Computed values

Compound	Symmetry	Case	Theory	Result
Mo2TiTe6	R-3, no. 148	-	r²SCAN+rVV10	electronic density of states near the Fermi level (within about 0.2 eV) 0.440 states/eV per atom
MoCr7	I4/mmm	+1% biaxial strain in the (001) plane	HSE06	electronic density of states near the Fermi level (within about 0.2 eV) 0.347 states/eV per atom; strain energy 4.734 meV per atom; average in-plane stress (tensile positive) 6.294 GPa
RuTiAl	I4mm, no. 107	+2.25% shear strain between [110] and [001]	vdW-DF2	electronic density of states near the Fermi level (within about 0.2 eV) 1.211 states/eV per atom; average electron speed at the Fermi level 1.729 10⁵ m/s; spin polarization P close to the Fermi level -3.58 %; maximum site-projected spin moment 0.286 μB
Cu3AsS4	P-43m, no. 215	+2.4% biaxial strain in the (001) plane, other dimensions held	PBEsol+D3	electronic density of states near the Fermi level (within about 0.2 eV) 0.346 states/eV per atom; strain energy 11.42 meV per atom; average in-plane stress (tensile positive) 4.288 GPa